Computed values

r2SCAN+D3(BJ)-ATM gives AlSc2YO6 (R3) a theoretical largest eigenvalue gap in the neighborhood of the Fermi level of 4.975 eV and a theoretical HOMO-LUMO energy gap ΔEHL of 4.975 eV.
r²SCAN gives the neutral copper vacancy in Cu2VNbGe4 (P4mm) (32 atoms per supercell) an average outward displacement of the defect's nearest neighbors of -0.058 angstrom and a maximum displacement of a host atom from its unrelaxed position of 0.135 angstrom.
GGA-PBEsol gives a Pt3Yb(111) slab (Pm-3m) (9.3 Å thick film) a surface formation energy of 1.65 J/m².
LDA gives Au3Na2RbSb2 (R-3m) a formation energy of -0.37 eV/atom.
HSE predicts that an Al3Ti2(100) slab (I4/mmm) (8.3 Å thick film) has a theoretical VBM–CBM gap of 0.00 eV.
GGA-PBEsol predicts that the (10-11) surface of Sr6Pt2Pd (P-31m) (14.1 Å film) has an electronic density of states near the Fermi level (within about 0.2 eV) of 0.567 states/eV per atom.
r²SCAN gives the neutral silver vacancy in Ag2Mo5 (I4/mmm) (35 atoms per supercell) an electronic density of states near the Fermi level (within about 0.4 eV) of 0.685 states/eV per atom.
r2SCAN+rVV10 predicts that substitutional cobalt on the silicon site (site 3 of 3) in HP2-SiS2 (1 out of 12) (remark: doubtful) has a theoretical largest eigenvalue gap in the neighborhood of the Fermi level of 0.942 eV.